Computed values

monoclinic Pd7Cu5 (100) surface in C2/m, #12, d_slab = 7.2 Å | r2SCAN (remark: doubtful: the cells may differ in a second way, such as a distortion that only some of them made, so their differences needn't come from the stated change) | work function 4.97 eV
cubic Co4GaSe8 in F-43m, #216 | BLYP (remark: doubtful: it includes the strain energy of another functional's geometry) | formation energy -0.28 eV per atom
monoclinic AgGeAsO5 in C2/c, #15, neutral As vacancy, 32-atom host supercell, chemical potentials taken from the elemental phases | HSE06 (remark: doubtful: it includes the strain energy of another functional's geometry) | formation energy 9.50 eV
La2Pd2Cu in Immm, (100) surface, 9.1 Å film | HSE06 (remark: doubtful: it includes the strain energy of another functional's geometry) | surface energy 1.05 J/m²
monoclinic Cd2Hg3Zn2Te7 in Cm, #8, substitutional Bi on the Te site (site 3 of 7), substituted fraction x = 1/21 | PBEsol | substitution energy 1.43 eV
tetragonal AuAg4 in I4/m, #87 | r2SCAN | lattice constant a 6.481 Å | lattice constant c 4.133 Å | density 12.02 g/cm³ | mean distance to the nearest neighbour 2.895 Å | shortest distance between two atoms 2.895 Å
orthorhombic CaPtGa2 (001) surface in Cmcm, #63, d_slab = 3.5 Å | BEEF-vdW | density of states within about 0.2 eV of the Fermi level 0.851 states/eV per atom
tetragonal Ti2MoSb (110) surface in P4/mmm, #123, d_slab = 12.0 Å | LDA | density of states within about 0.2 eV of the Fermi level 0.890 states/eV per atom
tetragonal CoPdNi2 (110) surface in P4/mmm, #123, d_slab = 7.3 Å | EAM (force field) | surface energy 1.76 J/m²
triclinic GaAl2N2As in P1, #1, neutral As vacancy (site 1 of 2), simulation box of 24 atoms | optB88-vdW | density of states within about 0.4 eV of the Fermi level 0.125 states/eV per atom
Mg2HfZn3 in P4/mmm | PET-OMAD-S (machine-learned potential) | formation energy -0.14 eV per atom
AgInTe2 in Pna21, (010) surface, 9.1 Å film | LDA (remark: doubtful: it includes the strain energy of another functional's geometry) | surface energy 0.37 J/m²
tetragonal ZrO2 (zirconia) in P4_2/nmc, #137, substitutional Pb on the Zr site, substituted fraction x = 1/8 | evGW0@r2SCAN | theoretical widest gap near the Fermi level 4.117 eV | theoretical gap between filled and empty levels 4.117 eV; vs measured: undoped ZrO2 (tetragonal, P42/nmc): band gap 5.8 eV
α-triniobium octabromide, nanosheet, 2 monolayers | HSE06+D3(BJ) | density of states within about 0.2 eV of the Fermi level 0.483 states/eV per atom
Mn2Ga2Se5 in P-3m1 | r2SCAN+SOC (remark: not the ground state) | density of states within about 0.2 eV of the Fermi level 0.054 states/eV per atom | largest spin moment on one atom 4.436 μB | largest orbital moment on one atom, in size 0.008 μB
φ-Mn3Al10, substitutional Si on the Al site (13-fold site), substituted fraction x = 1/20 | r2SCAN | substitution energy 0.56 eV
tetragonal BaPt4Si4 (100) surface in I4/m, #87, d_slab = 12.7 Å | PBEsol | surface energy 1.37 J/m²
triclinic ordered Ge0.6875Si0.3125 in P1, #1, substitutional As on the Ge site (site 1 of 11), substituted fraction x = 1/44 | r2SCAN | lattice constant a 3.962 Å | lattice constant b 6.873 Å | lattice constant c 13.11 Å | mean distance from the doped site to its 4 nearest neighbours 2.488 Å | change in volume per atom 0.382 %
ScAlO3 perovskite in Pnma, Cd substituting for Sc, 1 in 8 | MACE-MPA-0 (machine-learned potential) | substitution energy 7.31 eV
trigonal SrPtPoO6 (11-20) surface in P312, #149, d_slab = 10.8 Å | optB86b-vdW | theoretical band gap 0.47 eV
orthorhombic CrFCl2 in Immm, #71 | r2SCAN+rVV10 | largest spin moment on one atom 2.520 μB
trigonal RhMn3Se8 in P-3m1, #164 | HSE06 | density of states within about 0.4 eV of the Fermi level 0.230 states/eV per atom | spin polarisation near the Fermi level 58.41 % | largest spin moment on one atom 3.708 μB
monoclinic CoP2O7 in C2, #5 | LDA+U | largest spin moment on one atom 3.202 μB
ZrRhAu in I4mm, (100) surface, 8.5 Å film | HISS (remark: doubtful: it includes the strain energy of another functional's geometry) | surface energy 2.12 J/m²